First-principles data

With DFT (r2SCAN), we obtain for DyZn2 (Imma) an electron-phonon resistivity at 300 K of 33 uOhm cm.

Calculations on β1-AlCu3 (Fm-3m) with DFT (r2SCAN) yield an electron-phonon resistivity at 300 K of 4 uOhm cm.

Calculations on WTa (Fd-3m) with PBEsol with spin–orbit coupling yield an electron-phonon resistivity at 300 K of 7 uOhm cm.

Calculations on In2Sr (P63/mmc) with DFT (r2SCAN) yield an electron-phonon resistivity at 300 K of 43 uOhm cm.

With PBEsol with spin–orbit coupling, we obtain for AuCd-type PtMo an electron-phonon resistivity at 300 K of 24 uOhm cm.

Calculations on ErRh2Si2 (I4/mmm) with DFT (r2SCAN) yield an electron-phonon resistivity at 300 K of 18 uOhm cm.

Calculations on Hf4AlC2S (P-6m2) with DFT (r2SCAN) yield an electron-phonon resistivity at 300 K of 20 uOhm cm.

Calculations on Heusler InZrCu2 with DFT (r2SCAN) yield an electron-phonon resistivity at 300 K of 15 uOhm cm.

Calculations on SnPdMg (F-43m) with DFT (r2SCAN) yield an electron-phonon resistivity at 300 K of 7 uOhm cm.

Calculations on Ni4YP2 (P42/mnm) with DFT (r2SCAN) yield an electron-phonon resistivity at 300 K of 49 uOhm cm.

Calculations on A15 W3Si with PBEsol with spin–orbit coupling yield an electron-phonon resistivity at 300 K of 16 uOhm cm. In the lab, it shows a resistivity of 93 μΩ cm (cubic).

With PBEsol with spin–orbit coupling, we obtain for BiIn (P4/nmm) an electron-phonon resistivity at 300 K of 78 uOhm cm. Experimentally, BiIn (P4/nmm) has a resistivity of 100 μΩ cm.

With DFT (r2SCAN), we obtain for PdBaAs (P-6m2) an electron-phonon resistivity at 300 K of 31 uOhm cm.

Calculations on HoRuSi (Pnma) with DFT (r2SCAN) yield an electron-phonon resistivity at 300 K of 71 uOhm cm.

Calculations on MgZrNi4 (F-43m) with DFT (r2SCAN) yield an electron-phonon resistivity at 300 K of 24 uOhm cm.

With DFT (r2SCAN), we obtain for CuPd3Y4 (Pmm2) an electron-phonon resistivity at 300 K of 22 uOhm cm.

Calculations on Al3Cu2PtZr3 (P-62m) with PBEsol with spin–orbit coupling yield an electron-phonon resistivity at 300 K of 58 uOhm cm.

With DFT-PBEsol, we obtain for Nb7As4 (C2/m) an electron-phonon resistivity at 300 K of 110 uOhm cm.

With DFT (r2SCAN), we obtain for MoZrSi (Pnma) an electron-phonon resistivity at 300 K of 40 uOhm cm.

Calculations on YSi3 (I4/mmm) with DFT (r2SCAN) yield an electron-phonon resistivity at 300 K of 39 uOhm cm.

With DFT (r2SCAN), we obtain for Rh2Sb (Pnma) an electron-phonon resistivity at 300 K of 69 uOhm cm.

Calculations on LaIrGe (I41md) with DFT (r2SCAN) yield an electron-phonon resistivity at 300 K of 86 uOhm cm.

With DFT (r2SCAN), we obtain for Pt2MgCa2 (Immm) an electron-phonon resistivity at 300 K of 9 uOhm cm.

Calculations on α-Ce (Fm-3m) with DFT (r2SCAN) yield an electron-phonon resistivity at 300 K of 16 uOhm cm. In the lab, Ce (fcc, Fm-3m) shows a resistivity of 78 μΩ cm (293 K).